First-principles data

Compound, Symmetry, Theory, Result
C3H7NO7Zn, P212121, r²SCAN+rVV10, minimum hydrogen–oxygen bond distance d_min 1.00 angstrom; minimum nitrogen–hydrogen bond distance d_min 1.04 angstrom; minimum hydrogen–carbon bond distance d_min 1.10 angstrom; minimum carbon–oxygen bond distance d_min 1.25 angstrom; minimum zinc–oxygen bond distance d_min 2.05 angstrom
NpCu2Ge2, I4/mmm, r2SCAN, minimum copper–germanium bond distance d_min 2.43 angstrom; minimum neptunium–germanium bond distance d_min 3.15 angstrom
La3GaTe2, Fddd, r²SCAN+rVV10, minimum lanthanum–gallium bond distance d_min 3.09 angstrom; minimum lanthanum–tellurium bond distance d_min 3.22 angstrom
NdCo5P3, Pnma, r2SCAN, minimum cobalt–phosphorus bond distance d_min 2.13 angstrom; minimum neodymium–phosphorus bond distance d_min 2.84 angstrom
TiFeIrAl, F-43m, r2SCAN, minimum iron–aluminum bond distance d_min 2.57 angstrom; minimum titanium–iron bond distance d_min 2.57 angstrom; minimum titanium–iridium bond distance d_min 2.57 angstrom
C10H5Ag2N3O4, Cc, r²SCAN+rVV10, minimum oxygen–hydrogen bond distance d_min 1.04 angstrom; minimum carbon–hydrogen bond distance d_min 1.08 angstrom; minimum carbon–oxygen bond distance d_min 1.23 angstrom; minimum carbon–nitrogen bond distance d_min 1.34 angstrom; nearest-neighbour C–C distance 1.38 angstrom; minimum silver–nitrogen bond distance d_min 2.10 angstrom
Y2Zn5Ge, Cmcm, r2SCAN, minimum zinc–germanium bond distance d_min 2.46 angstrom; nearest-neighbour Zn–Zn distance 2.47 angstrom; minimum yttrium–zinc bond distance d_min 3.01 angstrom
beta-calcium digermanide, -, r2SCAN, nearest-neighbour Ge–Ge distance 2.53 angstrom; minimum calcium–germanium bond distance d_min 3.02 angstrom
Fe5Al, Cmmm, r2SCAN, nearest-neighbour Fe–Fe distance 2.46 angstrom; minimum iron–aluminum bond distance d_min 2.50 angstrom
FrH2, C2/m, r²SCAN+rVV10, nearest-neighbour H–H distance 0.76 angstrom; minimum francium–hydrogen bond distance d_min 3.10 angstrom
NaLi2CeBr6, R3, r²SCAN+U, minimum lithium–bromine bond distance d_min 2.68 angstrom; minimum cerium–bromine bond distance d_min 2.92 angstrom; minimum sodium–bromine bond distance d_min 2.92 angstrom
Ra3ThSe7, Imm2, r²SCAN+rVV10, nearest-neighbour Se–Se distance 2.39 angstrom; minimum thorium–selenium bond distance d_min 2.96 angstrom; minimum radium–selenium bond distance d_min 3.34 angstrom
C15H13ClO5, P-1, r²SCAN+rVV10, minimum carbon–hydrogen bond distance d_min 1.08 angstrom; minimum carbon–oxygen bond distance d_min 1.21 angstrom; nearest-neighbour C–C distance 1.37 angstrom; minimum carbon–chlorine bond distance d_min 1.71 angstrom
CuCoMn4S8, F-43m, r2SCAN, minimum cobalt–sulfur bond distance d_min 2.23 angstrom; minimum copper–sulfur bond distance d_min 2.25 angstrom; minimum manganese–sulfur bond distance d_min 2.41 angstrom
HfZr2Ru5Si2, P4/mbm, r2SCAN, minimum ruthenium–silicon bond distance d_min 2.34 angstrom; minimum hafnium–ruthenium bond distance d_min 2.74 angstrom; minimum zirconium–silicon bond distance d_min 2.79 angstrom
Sr3Pt8Ga, R3m, r2SCAN, minimum platinum–gallium bond distance d_min 2.65 angstrom; nearest-neighbour Pt–Pt distance 2.69 angstrom; minimum strontium–platinum bond distance d_min 3.08 angstrom
C10H10Br6N2O2U, P-1, r²SCAN+rVV10, minimum nitrogen–hydrogen bond distance d_min 1.02 angstrom; minimum hydrogen–carbon bond distance d_min 1.08 angstrom; nearest-neighbour C–C distance 1.38 angstrom; minimum uranium–oxygen bond distance d_min 1.78 angstrom; minimum carbon–bromine bond distance d_min 1.88 angstrom; minimum hydrogen–bromine bond distance d_min 2.66 angstrom
YI2F, Immm, r²SCAN+rVV10, minimum yttrium–fluorine bond distance d_min 2.16 angstrom; minimum yttrium–iodine bond distance d_min 3.03 angstrom
C5H13NO, P212121, r²SCAN+rVV10, minimum hydrogen–oxygen bond distance d_min 1.01 angstrom; minimum hydrogen–nitrogen bond distance d_min 1.02 angstrom; minimum carbon–hydrogen bond distance d_min 1.09 angstrom
BaIrInGe, P4/nmm, r2SCAN, minimum iridium–germanium bond distance d_min 2.47 angstrom; nearest-neighbour In–In distance 2.97 angstrom; minimum barium–germanium bond distance d_min 3.39 angstrom
MgNiGa, Imma, r2SCAN, minimum nickel–gallium bond distance d_min 2.46 angstrom; minimum magnesium–nickel bond distance d_min 2.77 angstrom
CsLiS, P4/nmm, r²SCAN+rVV10, minimum lithium–sulfur bond distance d_min 2.54 angstrom; minimum cesium–sulfur bond distance d_min 3.44 angstrom
LiY2NbO6, P21/c, r2SCAN, minimum niobium–oxygen bond distance d_min 1.98 angstrom; minimum lithium–oxygen bond distance d_min 2.11 angstrom; minimum yttrium–oxygen bond distance d_min 2.22 angstrom
VCrB, Pnma, r2SCAN, minimum chromium–boron bond distance d_min 2.12 angstrom; minimum vanadium–boron bond distance d_min 2.25 angstrom